Calculations on a (001)-oriented surface of Al$_2$V$_2$O$_7$ (space group C2/c, No. 15) (slab thickness = 9.7 Å) with r²SCAN yield a surface energy of 1.25 J/m2.
With vdW-DF3-opt1, we obtain for a (110)-oriented surface of Ag$_5$Al$_4$ (space group I4/mmm, No. 139) (slab thickness = 12.3 Å) (remark: doubtful: it includes the strain energy of another functional's geometry) a surface energy of 1.09 J/m2.
Calculations on a (001)-oriented surface of Ni$_5$SnAs$_2$ (space group Immm, No. 71) (slab thickness = 16.7 Å) with PBEsol yield a surface energy of 1.30 J/m2.
With r²SCAN, we obtain for a (110)-oriented surface of NbNiSn (space group F-43m, No. 216) (slab thickness = 8.4 Å) a surface energy of 1.47 J/m2.
With WC, we obtain for the (110) surface of YHfIr2 (space group P4/mmm) (9.1 Å film) (remark: doubtful: it includes the strain energy of another functional's geometry) a surface energy of 1.69 J/m2.
Calculations on the (110) surface of NbRuCu (space group I4mm) (11.4 Å film) with r²SCAN yield a surface energy of 2.15 J/m2.
With PBEsol, we obtain for a (010)-oriented surface of BaIr$_2$In$_5$ (space group Immm, No. 71) (slab thickness = 11.8 Å) a surface energy of 0.90 J/m2.
Calculations on a (11-20)-oriented surface of Ca$_2$SnTe$_3$ (space group P-3m1, No. 164) (slab thickness = 11.1 Å) with HSE06 yield a surface energy of 0.52 J/m2.
Calculations on a (110)-oriented surface of antifluorite lithium sulfide (space group Fm-3m, No. 225) (slab thickness = 16.0 Å) with r²SCAN (remark: doubtful: it includes the strain energy of another functional's geometry) yield a surface energy of 0.61 J/m2.
With PET-OMat-S (machine-learned potential), we obtain for a (010)-oriented surface of Pt$_5$Cu (space group Cmmm, No. 65) (slab thickness = 17.4 Å) a surface energy of 1.83 J/m2.
Calculations on the (100) surface of EuZnSbF (space group P4/nmm) (8.5 Å film) with HSE06 (remark: doubtful: it includes the strain energy of another functional's geometry) yield a surface energy of 0.58 J/m2.
With r2SCAN+rVV10, we obtain for the (100) surface of Mg4Rh3Cu (space group I4/mmm) (10.9 Å film) (remark: doubtful: it includes the strain energy of another functional's geometry) a surface energy of 1.75 J/m2.
Calculations on the (001) surface of Rh4InSe8 (space group F-43m) (5.3 Å film) with r²SCAN yield a surface energy of 0.46 J/m2.
With PBEsol, we obtain for a (001)-oriented surface of Nb$_4$Ru (space group C2/m, No. 12) (slab thickness = 8.5 Å) a surface energy of 2.75 J/m2.
Calculations on the (11-20) surface of Mg2CdHgSe4 (space group P3m1) (8.6 Å film) with LDA (remark: doubtful: it includes the strain energy of another functional's geometry) yield a surface energy of 0.46 J/m2.
With r2SCAN+D3(BJ), we obtain for the (11-20) surface of RbScTe2 (space group P63/mmc) (6.4 Å film) a surface energy of 0.54 J/m2.